- Ti + Y system (two neutral atoms in free space), lowest-energy spin-unrestricted solution found: scalar-relativistic Hartree-Fock (remark: unlike r2SCAN's) net number of unpaired spins (0.25 Å apart) 3, net number of unpaired spins (0.3 Å apart) 5, net number of unpaired spins (0.5 Å apart) 3, net number of unpaired spins (1.2 Å apart) 5, net number of unpaired spins (1.3 Å apart) 5, net number of unpaired spins (1.4 Å apart) 5
- Ge (germanium) (P6₃/mmc), glide by [0001] on the (101̄0) slip plane, interplanar spacing 2.31 Å at the slip plane: HSE06 on r²SCAN geometries (remark: not checked against measurements; the cell has little or no gap) unstable stacking fault energy (relaxed only along the normal) 1338 mJ/m²
- amorphous indium gallium zinc oxide with an atomic ratio of In:Ga:Zn = 2:2:1, Ga atom (bonded to 4 O; 2.86 Å from the defect) at interstitial H (charge +1; as a hydroxyl; nearest metals Zn at 2.3 Å, Zn at 2.5 Å, In at 2.7 Å, Ga at 2.9 Å and Ga at 3.0 Å): r²SCAN (remark: such values missed their lab check; a learned potential made the glass; includes a lasting rearrangement of the glass) quadrupole coupling C_Q of ⁷¹Ga 21.4 MHz, field-gradient asymmetry η 0.29
- amorphous TiO₂ film surface with an areal OH density of 4.1/nm², reaction O-H* + Ru(EtCp)2 → O-Ru(EtCp)* + EtCpH (Ru(EtCp)2 = bis(ethylcyclopentadienyl)ruthenium) at a full inhibitor layer of 3-hexyne (bound by hexyne + H* → C6H11*; 2.7 per nm²), less one molecule per cell,, 1.46 nm² periodic slab, gas held at 10 Pa: transition-state theory on rev-vdW-DF2//r²SCAN+rVV10 (remark: not checked against measurements; one patch of a glass that a learned potential made; the separated products may be too high; with estimated vibrations) Arrhenius activation energy of desorption of the gaseous product (250 °C) 1.28 eV, log10 of the rate constant of desorption of the gaseous product in s⁻¹ (250 °C) 6.0
- the reaction SiBr2I2* → SiBrI2* + Br* on Si-terminated tetragonal WSi2(112): RPBE//rev-vdW-DF2 (remark: an adsorbate has partly split; a pose with a barely broken bond is lower) activation barrier from the adsorbed reactant 0.03 eV
- sphalerite-type GaN with 8.33% Mg occupancy of the cation sites and 8.33% O occupancy of the anion sites, 0 GPa, Ga₄₄Mg₄N₄₄O₄ quasirandom supercell, single configuration: GGA-PBEsol (remark: not checked against measurements) lattice constant a 4.511 Å
- amorphous Ga₂O₃, Ga atom (bonded to 5 O; 3.36 Å from the defect) at an O vacancy holding two H (charge 0; as two H on metals; the missing O was bonded to 4 Ga; nearest metals Ga at 1.8 Å, Ga at 2.1 Å, Ga at 2.2 Å, Ga at 2.3 Å and Ga at 3.2 Å): r²SCAN (remark: not checked against measurements; a learned potential made the glass; with the core hole its sign may differ) initial-state Ga 1s binding-energy shift (relative to its element's mean in the defect-free film) -0.06 eV, initial-state Ga 1s binding-energy shift (relative to the same atom without the defect) -0.06 eV
- 4H-SiC(112̄0), otherwise H-terminated, reaction Br* + H* → HBr(g) (recombinative desorption) at two bonded surface atoms (Si-Br and C-H), 1.07 nm² supercell: ωB97M-V//r²SCAN+rVV10 (remark: not checked against measurements) reaction energy (to the separated products) 4.12 eV, reaction energy (to the adsorbed products, before desorption) 3.72 eV, desorption energy of the gaseous product 0.40 eV
- P + Ga system (two neutral atoms in free space), lowest-energy state found, zero impact parameter, as a function of c.m. collision energy: scalar-relativistic Hartree-Fock (remark: not checked against measurements) distance of closest approach (at 1000 eV) 0.4849 Å, distance of closest approach (at 3000 eV) 0.3223 Å
- the transition state of the gas-phase reaction Hf(CH3)2Cp2 + cyclo[OSiH2OSiH2OSiH2] → Hf(OSiH2OSiH2OSiH2(cyclo[CHCHCHCHCH]))(CH3)2Cp, singlet path; second reactant: a molecular model of a siloxane ring of three Si; surface modeled: silica: ωB97X-D3(BJ) (remark: another of the model's groups binds in the highest saddle, which may lie too low) Si-C distance (forming bond) 2.51 Å, Si-C Mayer bond order (forming bond) 0.27
- hydroxylated m-HfO₂(1̄11) with terminal and bridging OH coverages of 2.3 and 2.3 nm⁻², O atom (bonded to H and C, and to Hf of the surface; donating an H bond to O) of intact adsorbed BuOH, coverage 0.76 × 10¹⁴ cm⁻²: HSE06 ΔSCF on r²SCAN+rVV10 geometries (remark: its lab check passed, but had no case like this) core-level O 1s binding energy (from the vacuum level of the adsorbate-free surface, calibrated to one measured line) 537.94 eV, core-level O 1s binding-energy shift (relative to the substrate's own line) 2.75 eV
- uncovered Ru(0001) surface, reaction SiH3* → SiH2* + H* (further dissociation; following SiH4 → SiH3* + H*; the grafted Si is bonded to three Ru of the surface), 1.01 nm² supercell: rev-vdW-DF2//r²SCAN+rVV10 (remark: not checked against measurements; other bonds change too) activation barrier (from the start of the path) 0.01 eV, reverse barrier 0.14 eV
- a single Rh adatom at a B step (with a triangular microfacet), with Ti in every second site of its edge, of Rh(111): transition-state theory on RPBE with PBEsol's prefactor (remark: the same calculation in r2SCAN+rVV10 missed its lab check on barriers; the adatom is metastable, as it's lower once it enters or rearranges the surface; the added element's arrangement is assumed) rate per path of descending the step by a hop (25 °C) 310 s⁻¹, rate per path of descending the step by a hop (100 °C) 30000 s⁻¹, rate per path of descending the step by a hop (250 °C) 5.4e+06 s⁻¹, rate per path of descending the step by a hop (400 °C) 9.5e+07 s⁻¹
- amorphous indium gallium zinc oxide with an atomic ratio of In:Ga:Zn = 1:3:2, random atom, no defects: r²SCAN ΔSCF (remark: not checked against measurements; a learned potential made the glass) core-level O 1s binding-energy shift (relative to its element's mean in the defect-free film, mean over the 4 sites where it's bonded to 1 In, 1 Ga and 1 Zn) -0.36 eV, core-level Zn 2p binding-energy shift (relative to its element's mean in the defect-free film, mean over 12 sites) -0.10 eV, core-level Zn 2p binding-energy shift (relative to its element's mean in the defect-free film, lowest of 12 sites) -0.44 eV, core-level Zn 2p binding-energy shift (relative to its element's mean in the defect-free film, highest of 12 sites) 0.35 eV, scatter (1σ) of the core-level Zn 2p binding-energy shift (over 12 sites) 0.21 eV, core-level Zn 2p binding-energy shift (relative to its element's mean in the defect-free film, mean over the 5 sites where it's bonded to 4 O) -0.15 eV
- clean (110) surface of tungsten, tetrakis(dimethylamido)hafnium adsorbed on a full inhibitor layer of aniline (bound by aniline → C6H6N* + ½ H2; 2.0 per nm²), less one molecule per cell,, 1.48 nm² periodic slab, gas held at 10 Pa: transition-state theory on rev-vdW-DF2//r²SCAN+rVV10 (remark: not checked against measurements; with estimated vibrations) log10 of the equilibrium fractional coverage by the intact molecule, ignoring reactions (250 °C) -0.1
- a free-standing (110) film of 6 cation layers cut from tetragonal (P42/nmc) Hf0.5Zr0.5O2, indexed on a 3.6 × 3.6 × 5.2 Å cell, Hf and Zr in alternate planes, with 1 HCl taken up on each face per 26 Å² cell: r²SCAN+rVV10 (remark: not checked against measurements; it may have no barrier to the lower form; sensitive to the arrangement of H; only metastable) magnitude of the difference between its faces' vacuum levels 0.01 eV, change in ionisation energy from the bare film (from the bulk band edge, mean of both faces) -0.40 eV
- wurtzite AlN (P63mc), P on N's site, neutral, averaged over directions: PBEsol (partly with r²SCAN force constants) + T-matrix and Boltzmann transport (remark: the same calculation in r2SCAN missed its lab check) lattice thermal conductivity at 300 K (1e17 defects/cm³) 312 W/(m K), lattice thermal conductivity at 300 K (1e18 defects/cm³) 307 W/(m K), lattice thermal conductivity at 300 K (1e19 defects/cm³) 270 W/(m K), lattice thermal conductivity at 300 K (1e20 defects/cm³) 163 W/(m K), lattice thermal conductivity at 300 K (1e21 defects/cm³) 66.4 W/(m K)
- bare CoSi2(111), ending in a Si-Co-Si trilayer, surface Si atom (bonded to 3 Co and 2 Si, and to Ta of the adsorbate; 0.1 Å above the adsorbate-free surface's top heavy atom) beside reacted Ta(NMe2)5 (split into C8H24N4Ta (on Co and Si) and C2H6N (on Si)), coverage 0.91 per nm²: RPBE ΔSCF on r²SCAN+rVV10 geometries (remark: its lab check passed, but had no case like this; other products may be lower) core-level Si 2p3/2 binding energy (from the Fermi level, calibrated to one measured line) 98.85 eV, core-level Si 2p3/2 binding-energy shift (relative to the substrate's own line) -0.64 eV
- pristine platinum (111) surface, one impact of a neutral 6.8 eV Xe atom, incidence angle 45° from the surface normal, impact parameters 1.71 and 0.47 Å to two top-layer Pt atoms, slab at 0 K, depth measured from the topmost host atom, positive inward: r²SCAN molecular dynamics (remark: one trajectory, not a mean) distance from the projectile to its nearest atom (at 112.7 fs) 2.24 Å, distance from the projectile to its nearest atom (at 134.2 fs) 2.44 Å, distance from the projectile to its nearest atom (at 188.1 fs) 2.59 Å, distance from the projectile to its nearest atom (at 238.8 fs) 3.37 Å, distance from the projectile to its nearest atom (at 289 fs) 4.07 Å, distance from the projectile to its nearest atom (at 339.5 fs) 4.64 Å
- one Ne atom interacting with a free-standing 1H-WS₂ monolayer containing one V_S on its top face, activated complex for permeation: r²SCAN+rVV10 deformation energy of the sheet 3.09 eV, net spin moment 0.00 μB
- transition state of the gas-phase reaction Ru(C2H5)Cp(CO)2 + cyclo[OSiH2OSiH2] → Ru(OSiH2OSiH2CH2CH3)Cp(CO)2, singlet path; second reactant: a molecular model of a siloxane ring of two Si; surface modeled: silica: ωB97X-D3(BJ) magnitude of the imaginary frequency 183 cm-1, total Hirshfeld charge on the first reactant's atoms 0.52 e
- hydrogen interstitial (H_i) in a-In-Ga-Zn-O with In:Ga:Zn = 2:1:3, model 7 (162 atoms/cell): r²SCAN (remark: a learned potential made the glass; not checked against measurements) mean energy over all O sites, relative to the most stable form found (charge +1) 0.74 eV, standard deviation of the energy over all O sites (charge +1) 0.35 eV
- complex of MoHF₅ with Al(CH₃)₂F formed when MoF₆ and AlH(CH₃)₂ exchange ligands in the gas phase, singlet spin state: ωB97X-D3(BJ) entropy at 298 K and 1 bar relative to the separated reactants -164.3 J/(mol K), Mo-C distance (additional bond between the two reactants) 2.21 Å, Mo-C Mayer bond order (additional bond between the two reactants) 0.95, F-Al distance (additional bond between the two reactants) 1.72 Å, F-Al Mayer bond order (additional bond between the two reactants) 0.78, total Hirshfeld charge on the first reactant's atoms -0.47 e
- EI fragmentation pathway SeI + e⁻ → Se⁺ + I + 2e⁻ (gas phase): r²SCAN-D4//ωB97X-D3(BJ) (remark: not checked against measurements) thermochemical threshold energy at 0 K 11.93 eV